{"formula": "TaPdCu", "sg": "P-6m2", "xc": "MACE-MPA-0 (machine-learned potential)", "atomic volume [Å^3/atom]": 15}
{"formula": "Ta3Mn3Ir3Al2Tl", "sg": "Imm2", "xc": "r2SCAN meta-GGA", "atomic volume [Å^3/atom]": 15}